Computed values

compound	space group	method	result
tetragonal Mn<sub>2</sub>Ni<sub>9</sub>Ge	P4/mmm, #123	DFT-r2SCAN	net magnetic moment μ 1.0 Bohr magnetons per atom
tetragonal VRu<sub>2</sub>Be	P4/mmm, #123	DFT-r2SCAN	imaginary part of the interband dielectric function at 0.5 eV 32; imaginary part of the interband dielectric function at 0.75 eV 19; imaginary part of the interband dielectric function at 1 eV 22; imaginary part of the interband dielectric function at 1.25 eV 28; imaginary part of the interband dielectric function at 1.5 eV 33; imaginary part of the interband dielectric function at 2 eV 37
monoclinic FrNb(AsO<sub>4</sub>)<sub>2</sub>	C2/m, #12	r²SCAN shifted to the HSE06 gap	direct optical absorption onset E<sub>onset</sub> at 1 μm⁻¹ 4.45 eV; calculated absorption onset relative to the band gap 0.22 eV; direct optical absorption onset E<sub>onset</sub> at 10 μm⁻¹ 5.01 eV; α at 589 nm (direct transitions only) 0.00 per μm; ideal solar conversion efficiency of a 0.5 micron thick PV cell without phonon-assisted absorption 0.0 %
monoclinic Na<sub>2</sub>ScCrS<sub>4</sub>	P2/m, #10	r²SCAN shifted to the HSE06 gap	refractive index n (λ → ∞) 2.46; high-frequency relative permittivity 6.05; n at 589 nm 2.68; Δn (long-wavelength limit) 0.229; birefringence at 589 nm 0.338; direct optical absorption onset E<sub>onset</sub> at 1 μm⁻¹ 2.68 eV
orthorhombic BaGa<sub>2</sub>O<sub>3</sub>S	Imm2, #44	DFT-r2SCAN	electron band mass 0.37 mₑ
monoclinic BaMgGeS<sub>4</sub>	P2<sub>1</sub>/m, #11	r²SCAN+rVV10	formation enthalpy -1.4 eV atom⁻¹
monoclinic Rb<sub>2</sub>MnNp<sub>2</sub>Te<sub>6</sub>	C2/m, #12	r²SCAN+rVV10	magnitude of the Mn spin magnetic moment with spin-orbit coupling 4.39 μ_B; magnitude of the Np spin magnetic moment with spin-orbit coupling 3.19 μ_B; total m<sub>s</sub> (with SOC) 10.79 μB per formula unit
CsGaS3	P21/c	r²SCAN+rVV10	elastic modulus c<sub>11</sub> 23.1 GPa; elastic modulus c<sub>12</sub> 11.4 GPa; elastic modulus c<sub>13</sub> 9.7 GPa; elastic modulus c<sub>22</sub> 30.9 GPa; elastic modulus c<sub>23</sub> 7.6 GPa; elastic modulus c<sub>33</sub> 38.2 GPa